monoclinic TiSiO4 in P2, #3, at p = 5 GPa / r2SCAN (remark: doubtful) / electron band mass 3.05 m_e
MgZnSSe in R3m / PBEsol / formation enthalpy -1.0 eV per atom
Ge2SSe in P21/m, +0.75% uniaxial strain along [010] / LDA / m_h* (harmonic average over directions) 0.337 m_e / elastic strain energy 0.251 meV per atom / longitudinal stress in uniaxial tension (+) or compression (−) 0.541 GPa
Pb2SnO4 in P42/mbc, at 2 GPa / AM05 / theoretical E_g 2.0 eV
orthorhombic HfO2 in Pca21, #29 / SCAN / formation enthalpy -3.9 eV per atom [measured: HfO2 (phase not stated): formation enthalpy -1113.7 kJ/mol]
trigonal InGaAlAs3 in P3m1, #156, +3.6% shear, axes [0001] and [11-20] / HSE06@PBE / theoretical minimum direct band gap 0.850 eV
hexagonal LiBaAs in P-6m2, #187, +1.2% (0001) biaxial strain / PBE / length of lattice vector a 4.604 Å / unit-cell parameter c 4.603 Å / ρ 4.306 g/cm3 / nearest-neighbor distance averaged over all atoms 2.944 Å / min. Ba–1NN distance 3.516 Å / longest Ba–X distance (X = first-shell neighbor) 3.516 Å
HfNbTi2O8 in Pm, +3.6% shear strain between [100] and [010] / PBEsol / maximum site-projected spin moment 0.204 μB